DFT results

CrNi2PtN (P4/mmm, #123) was studied in PBEsol+DMFT, where its largest local d moment surviving at long times in the paramagnet equals 2.654 μB and its largest instantaneous d-shell magnetic moment equals 3.108 μB.
CdInPS (R3m, #160) was studied in HSE06, where its theoretical smallest direct gap equals 1.562 eV.
NbZr5N6 (P4/mmm, #123) was studied in PBEsol, where its bulk modulus K equals 277 GPa.
Within HSE06, Zn2Cd4Te5Se (Cm, #8) is found to have a mean atomic volume of 32.0 Å³/atom.
Within PET-OMAD-S (machine-learned potential), Sb3AlAs4 (P3m1, #156) is found to have an E_form of 0.07 eV/atom.
Ni4BC (P4/mmm, #123) was studied in PBEsol, where its theoretical density equals 7.896 g cm⁻³, its mean NN distance equals 2.057 Å, its unit-cell edge length a equals 3.370 Å, its cell parameter along the c axis equals 4.770 Å and its avg. NN distance at the Ni site (4 neighbors) equals 2.064 Å.
Within LDA, MgLu3N (Pm-3m, #221) is found to have a theoretical band gap E_g of 0.00 eV.
InAl4P5 (I-4m2, #119) was studied in PBEsol (remark: without LO-TO splitting), where its ω_max(Γ) equals 462 cm^-1.
TiMoCo6 (P4/mmm, #123) was studied in PBEsol+DMFT, where its largest local d moment surviving at long times in the paramagnet equals 0.242 μB, its largest instantaneous d-shell magnetic moment equals 1.752 μB and its mass enhancement factor equals 1.498.
Within PBEsol, CsHgInCl6 (P312, #149) is found to have a static relative permittivity of 8.2.
Be3HgTe4 (P-43m) (+3% biaxial strain in the (110) plane, other dimensions held) was studied in LDA, where its strain energy per atom equals 18.02 meV/atom and its ⟨σ_∥⟩ (tension positive) equals 3.728 GPa.
InGa3AlP5 (R3m) was studied in SevenNet-l3i5 (machine-learned potential), where its elastic constant C44 equals 32.03 GPa, its Poisson's ratio (Voigt–Reuss–Hill average) equals 0.270, its empirically predicted hardness H_V equals 5.548 GPa, its longitudinal acoustic velocity (polycrystalline average) equals 5.509 km/s, its speed of sound (shear waves, polycrystal) equals 3.092 km/s and its Debye characteristic temperature from elastic data equals 366.4 K.
Within PET-OMat-S (machine-learned potential), Cd3Hg3S2Se4 (P3m1, #156) is found to have a bulk modulus K of 45 GPa.
MgHfF6 (R-3, #148) was studied in revPBE0+SOC, where its theoretical band gap E_g equals 10.63 eV.
Within PBEsol, Cd2Zn3S3Se2 (R3m, #160) is found to have a reciprocal of the direction-averaged inverse hole effective mass of 0.288 m0, a Hill shear modulus of 23.67 GPa, a Hill-averaged Young's modulus of 63.15 GPa, an elastic constant C11 of 92.79 GPa and an elastic constant C12 of 46.75 GPa.
HfNbN (Cmmm, #65) was studied in optB86b-vdW, where its density of states within about 0.2 eV of the Fermi energy equals 0.553 states/eV per atom.